Calculations on a two-dimensional structure of MgP2SnS6 (+0.8% biaxial strain in its plane) with r2SCAN meta-GGA yield a directionally averaged hole effective mass (harmonic mean) of 0.840 m_0, an E(ε) − E(0) of 0.920 meV atom⁻¹ and a mean normal membrane stress (tension positive) of 0.586 N/m.
Calculations on GeSi3O8 in Cmmm (-1.5% biaxial strain in the (001) plane) with DFT (PBEsol) yield a directionally averaged hole effective mass (harmonic mean) of 1.191 m_0 and a mean in-plane stress σ_∥ (positive = tensile) of -8.104 GPa.
With vdW-DF2, we obtain for TiHfO4 in Pmn21 (remark: doubtful) a directionally averaged hole effective mass (harmonic mean) of 3.986 m_0.
Calculations on ZnCd3S2Se2 in Cmm2 with PBEsol+D3(BJ) yield a directionally averaged hole effective mass (harmonic mean) of 0.227 m_0.
Calculations on PbSb2O6-type CaSb2O6 (+2.4% biaxial strain in the (10-10) plane) with DFT (PBEsol) yield a directionally averaged hole effective mass (harmonic mean) of 3.507 m_0, an E(ε) − E(0) of 7.845 meV atom⁻¹ and a mean in-plane stress σ_∥ (positive = tensile) of 3.876 GPa.
Calculations on Ge2SSe in P21/m (-1.6% uniaxial strain along [100]) with GLLB-SC yield a directionally averaged hole effective mass (harmonic mean) of 0.474 m_0.
Calculations on Al2GaBN4 in Cm with DFT (PBE) (remark: doubtful) yield a directionally averaged hole effective mass (harmonic mean) of 1.030 m_0.
With rev-vdW-DF2, we obtain for GaBN2 in P-62m a directionally averaged hole effective mass (harmonic mean) of 1.172 m_0.
With DFT-LDA, we obtain for GeBiSb3S7 in P3m1 a directionally averaged hole effective mass (harmonic mean) of 0.363 m_0.
Calculations on a two-dimensional structure of SnBa5O6 with r2SCAN meta-GGA yield a directionally averaged hole effective mass (harmonic mean) of 8.053 m_0.
Calculations on Li6O2ClBr in P4/mmm (+2% biaxial strain in the (001) plane, other dimensions held) with DFT-LDA (remark: doubtful) yield a directionally averaged hole effective mass (harmonic mean) of 1.083 m_0.
Calculations on ZnCdGaAl3O8 in R3m with DFT (PBEsol) yield a directionally averaged hole effective mass (harmonic mean) of 0.974 m_0.
With DFT-LDA, we obtain for Zn2CdTe3 in P3m1 (+1% uniaxial strain along [1-100]) a directionally averaged hole effective mass (harmonic mean) of 0.183 m_0, an E(ε) − E(0) of 0.472 meV atom⁻¹ and a uniaxial stress (tension positive) of 0.523 GPa.
Calculations on BAl3N2P2 in Pm with DFT-LDA yield a directionally averaged hole effective mass (harmonic mean) of 0.413 m_0.
Calculations on SiGe5N8 in Pm (-3% biaxial strain in the (001) plane) with r2SCAN meta-GGA (remark: doubtful) yield a directionally averaged hole effective mass (harmonic mean) of 2.958 m_0.
With r2SCAN+rVV10, we obtain for GeBiSbTe4 in R-3m (-1% uniaxial strain along [1-100]) a directionally averaged hole effective mass (harmonic mean) of 0.083 m_0.
Calculations on SiO2 in Pna21 (+2.4% uniaxial strain along [001]) with PBE+D3(BJ) yield a directionally averaged hole effective mass (harmonic mean) of 3.140 m_0, an E(ε) − E(0) of 1.373 meV atom⁻¹ and a uniaxial stress (tension positive) of 1.579 GPa.
With DFT (PBEsol), we obtain for CdIn2Se4 in P-42m (+0.5% biaxial strain in the (001) plane) a directionally averaged hole effective mass (harmonic mean) of 0.773 m_0, an E(ε) − E(0) of 0.190 meV atom⁻¹ and a mean in-plane stress σ_∥ (positive = tensile) of 0.252 GPa.
With DFT (PBE), we obtain for Ti3ZrO8 in C222 (+2.4% biaxial strain in the (100) plane) (remark: doubtful) a directionally averaged hole effective mass (harmonic mean) of 3.005 m_0.
Calculations on SnSi5C6 in Cm (+2.4% biaxial strain in the (001) plane, other dimensions held) with r2SCAN meta-GGA yield a directionally averaged hole effective mass (harmonic mean) of 0.526 m_0.
With DFT (PBE), we obtain for Na2SiO3 in Cmc21 (remark: doubtful) a directionally averaged hole effective mass (harmonic mean) of 3.284 m_0.
Calculations on Cd2MgS3 in P63mc (+2% biaxial strain in the (10-10) plane, other dimensions held) with DFT (PBE) yield a directionally averaged hole effective mass (harmonic mean) of 0.460 m_0, an E(ε) − E(0) of 6.520 meV atom⁻¹ and a mean in-plane stress σ_∥ (positive = tensile) of 2.236 GPa.
With DFT (PBEsol), we obtain for Sc2InGaO6 in R3 (remark: doubtful) a directionally averaged hole effective mass (harmonic mean) of 1.953 m_0.
Calculations on a sheet of WMoSe4 with WC yield a directionally averaged hole effective mass (harmonic mean) of 0.539 m_0.